First-principles data

* B6P in No. 166: GGA-PBE (remark: doubtful) directionally averaged hole effective mass (harmonic mean) 0.716 m₀
* InGaO3 in No. 148: LDA directionally averaged hole effective mass (harmonic mean) 1.708 m₀
* Sn3N4 in No. 159: GGA-PBEsol (remark: doubtful) directionally averaged hole effective mass (harmonic mean) 1.471 m₀
* cubic BaZrO3, -1.2% uniaxial deformation along [111]: GGA-PBEsol directionally averaged hole effective mass (harmonic mean) 1.157 m₀, E_strained − E_unstrained 1.575 meV per atom, uniaxial tensile stress (negative in compression) -2.711 GPa
* ScNaF4 in No. 166: GGA-PBE (remark: doubtful) directionally averaged hole effective mass (harmonic mean) 2.801 m₀
* BiSeCl in Pnma: LDA directionally averaged hole effective mass (harmonic mean) 0.882 m₀
* HfSi4C5 in No. 156: GGA-PBE directionally averaged hole effective mass (harmonic mean) 0.428 m₀
* monoclinic Na2CO3, under biaxial strain of +3% in the (001) plane: GGA-PBEsol (remark: doubtful) directionally averaged hole effective mass (harmonic mean) 3.512 m₀